DFT results

## pristine tungsten (110) substrate, surface W atom (bonded to H and 10 W, and to C of the adsorbate; level with the adsorbate-free surface's top heavy atom; one of 2 alike) beside reacted ZnEt2 (split into C2H5Zn (on W) and C2H5 (on W)), 0.88 nm⁻² coverage
r²SCAN+rVV10 results
remark: other products may be lower
internuclear distance of the tungsten-hydrogen bond: 2.14 Å
minimum bond distance r_min(W–W): 2.70 Å
largest bond length d(W–W): 3.15 Å
length of the W-C bond to the adsorbed species: 2.45 Å